Calculated properties

Pb(NH$_3$)$_2$Br$_2$ (#12) was studied in r2SCAN+rVV10, where its elastic constant (C46) equals 0.5 GPa.
Pt$_3$Al$_5$Si (#15) was studied in DFT-r2SCAN, where its elastic constant (C44) equals 51.5 GPa, its elastic constant (C55) equals 39.1 GPa, its elastic constant (C66) equals 52.8 GPa, its elastic constant (C15) equals 6.4 GPa, its elastic constant (C25) equals 0.8 GPa and its elastic constant (C35) equals -7.3 GPa.
Zn$_2$WMoO$_6$ (#14) was studied in r2SCAN+U, where its elastic constant (C11) equals 340 GPa, its elastic constant (C12) equals 174 GPa, its elastic constant (C13) equals 130 GPa, its elastic constant (C22) equals 358 GPa, its elastic constant (C23) equals 135 GPa and its elastic constant (C33) equals 326 GPa.
Within r2SCAN+U, NiCoO$_3$ (#2) is found to have an elastic constant (C11) of 368 GPa, an elastic constant (C12) of 140 GPa, an elastic constant (C13) of 139 GPa, an elastic constant (C22) of 359 GPa, an elastic constant (C23) of 140 GPa and an elastic constant (C33) of 307 GPa.
Within DFT-r2SCAN, SrP$_2$TeO$_8$ (#14) is found to have an elastic constant (C11) of 142 GPa, an elastic constant (C12) of 30.0 GPa, an elastic constant (C13) of 52.3 GPa, an elastic constant (C22) of 109 GPa, an elastic constant (C23) of 40.4 GPa and an elastic constant (C33) of 122 GPa.
Within r2SCAN+U, Cs$_2$RbV$_3$F$_{12}$ (#2) is found to have an elastic constant (C44) of 22.8 GPa, an elastic constant (C55) of 19.3 GPa, an elastic constant (C66) of 21.2 GPa, an elastic constant (C14) of 0.1 GPa, an elastic constant (C15) of 1.6 GPa and an elastic constant (C16) of 3.6 GPa.
TeSe$_2$ (#1) was studied in r2SCAN+rVV10, where its elastic constant (C24) equals -1.4 GPa, its elastic constant (C25) equals -0.6 GPa, its elastic constant (C26) equals 0.4 GPa, its elastic constant (C34) equals 0.5 GPa, its elastic constant (C35) equals 0.5 GPa and its elastic constant (C36) equals 0.7 GPa.
Within DFT-r2SCAN, LaAlH$_6$ (#166) is found to have an elastic constant (C11) of 136 GPa, an elastic constant (C12) of 25.3 GPa, an elastic constant (C13) of 18.4 GPa, an elastic constant (C33) of 243 GPa, an elastic constant (C44) of 27.9 GPa and an elastic constant (C14) of 1.0 GPa.
Within r2SCAN+U, NaLaCoWO$_6$ (#4) is found to have an elastic constant (C11) of 227 GPa, an elastic constant (C12) of 95.2 GPa, an elastic constant (C13) of 108 GPa, an elastic constant (C22) of 218 GPa, an elastic constant (C23) of 98.6 GPa and an elastic constant (C33) of 208 GPa.
Y$_3$CoAl$_3$Si$_2$ (#189) was studied in DFT-r2SCAN, where its elastic constant (C11) equals 180 GPa, its elastic constant (C12) equals 47.6 GPa, its elastic constant (C13) equals 63.8 GPa, its elastic constant (C33) equals 198 GPa and its elastic constant (C44) equals 106 GPa.
Within DFT-r2SCAN, ScCo$_2$Ge$_2$ (#139) is found to have an elastic constant (C11) of 200 GPa, an elastic constant (C12) of 74.4 GPa, an elastic constant (C13) of 75.8 GPa, an elastic constant (C33) of 237 GPa, an elastic constant (C44) of 75.5 GPa and an elastic constant (C66) of 94.7 GPa.
TiNbPt$_2$ (#65) was studied in DFT-r2SCAN, where its elastic constant (C44) equals 131 GPa, its elastic constant (C55) equals 49.5 GPa and its elastic constant (C66) equals 133 GPa.